DFT results

1. clean copper (111) versus OH-terminated amorphous Ta2O5 (4.7 OH/nm²), initial uptake of HfCl4 after the inhibitor 3-hexyne (100 Pa; a full layer wherever it stays), gas-phase precursor at a pressure of 10 Pa: transition-state theory on optB88-vdW//r²SCAN+rVV10 (no better than guessing on published processes) (remark: r2SCAN+rVV10 missed its lab check on sticking probabilities; first steps on ideal surfaces, not a film's selectivity; one patch of a glass that a learned potential made; the limits are for a further step that takes 1 s or no time; the slab has a lower form; this approach missed its lab check on selectivity; uptake on Cu(111) is rough; uptake on Ta2O5 may be too high) lower bound on log10(r_uptake on Cu(111) / r_uptake on Ta2O5) at 150 °C -8.1, lower bound on log10(r_uptake on Cu(111) / r_uptake on Ta2O5) at 250 °C -9.6, lower bound on log10(r_uptake on Cu(111) / r_uptake on Ta2O5) at 350 °C -10.6, upper bound for the uptake rate on Cu(111) relative to that on Ta2O5, as log10, at 150 °C 0.0, upper bound for the uptake rate on Cu(111) relative to that on Ta2O5, as log10, at 250 °C 0.0, upper bound for the uptake rate on Cu(111) relative to that on Ta2O5, as log10, at 350 °C 0.0